Simulation summary

| Crystal | Space group | Functional | Result |
|---|---|---|---|
| Zn2(HPO3)2·5H2O | P-1, #2 | r2SCAN | electron density of states mass 1.1 m_e; effective density of conduction states at 300 K 3e+19 per cm³; distance to the next conduction band 0.65 eV; hole mass 15 m_e; hole density of states mass 9.5 m_e; effective density of valence states at 300 K 7.3e+20 per cm³ |
| rubidium disilicate | C2/c, #15 | r2SCAN | electron density of states mass 0.48 m_e; effective density of conduction states at 300 K 8.3e+18 per cm³; distance to the next conduction band 0.58 eV; hole mass 8.4 m_e; hole density of states mass 8.6 m_e; effective density of valence states at 300 K 6.3e+20 per cm³ |
| TlY(SO4)2 | P-3m1, #164 | r2SCAN | electron density of states mass 0.64 m_e; effective density of conduction states at 300 K 1.3e+19 per cm³; distance to the next conduction band 0.59 eV; hole mass 5.9 m_e; hole density of states mass 18 m_e; effective density of valence states at 300 K 1.9e+21 per cm³ |
| Mg2Zr5O12 | P-1, #2 | r2SCAN | electron density of states mass 5.5 m_e; effective density of conduction states at 300 K 3.2e+20 per cm³; distance to the next conduction band 0.03 eV; hole mass 4.9 m_e; hole density of states mass 8.3 m_e; effective density of valence states at 300 K 6e+20 per cm³ |
| BaAg2PbCl6 | R3, #146 | r2SCAN+rVV10 | electron density of states mass 0.97 m_e; effective density of conduction states at 300 K 2.4e+19 per cm³; distance to the next conduction band 0.94 eV; hole mass 1.4 m_e; hole density of states mass 6.9 m_e; effective density of valence states at 300 K 4.5e+20 per cm³ |
| RbSmGeSe4 | P212121, #19 | r2SCAN+rVV10 | electron density of states mass 2.9 m_e; effective density of conduction states at 300 K 1.3e+20 per cm³; distance to the next conduction band 0.00 eV; hole mass 0.70 m_e; hole density of states mass 1.5 m_e; effective density of valence states at 300 K 4.8e+19 per cm³ |
| NaFeBr4 | P-42c, #112 | r2SCAN+U+rVV10 | electron density of states mass 31 m_e; effective density of conduction states at 300 K 4.3e+21 per cm³; distance to the next conduction band of its spin 0.00 eV; hole mass 20 m_e; hole density of states mass 9.7 m_e; effective density of valence states at 300 K 7.6e+20 per cm³ |
| Ca2AlRhO5 | Cmc21, #36 | r2SCAN | electron density of states mass 3.9 m_e; effective density of conduction states at 300 K 1.9e+20 per cm³; distance to the next conduction band 0.27 eV; hole mass 3.5 m_e; hole density of states mass 3.4 m_e; effective density of valence states at 300 K 1.6e+20 per cm³ |